At the r2SCAN+rVV10 level, CuTe2 (space group C2/m, monoclinic) shows a bulk modulus B0 of 52 GPa.
According to G₀W₀@r2SCAN, Al4B6O15 (space group R3) has a calculated minimum direct gap minus fundamental gap from G0W0, excluding exciton binding of 0.23 eV.
At the r2SCAN+DMFT at 600 K level, GaTi8N4 (space group I4/m, tetragonal) shows a spectral weight on magnetic ions normalised to the total at the poorer edge of the DMFT energy gap, assigned 0 if there is no gap or a broad band sets it of 0.00 %.
At the r2SCAN+U level, MnZrO3 (space group R3c, rhombohedral) shows a net magnetization of 0.00 μB per atom.
At the HSE06 level, Ho2O2Se (space group I4/mmm) (remark: 4f levels left out) shows a calculated lowest direct bandgap of 3.38 eV and a calculated Eg (with SOC) of 2.91 eV.
At the HSE06 level, Sr3P14 (space group P21/c, monoclinic) shows a calculated Eg of 2.54 eV.
According to a photovoltaic cell's simulation (drift-diffusion, with HSE06's gap and AMSET on r2SCAN's bands), Bi2InSe4I (space group Cmcm, orthorhombic) (light: 638, lifetime: 1, gap: HSE06, bands: semilocal) has a PCE under a 638 nm laser of 32.8 %, a PV cell open circuit voltage under laser light (λ = 638 nm) of 0.95 V, a Jsc/Pin (638 nm laser) of 468 mA/W and a fill factor under 638 nm laser illumination of 74 %.
At the HSE06 level, KSnS3 (space group P-1, triclinic) shows a calculated lowest direct bandgap of 2.47 eV.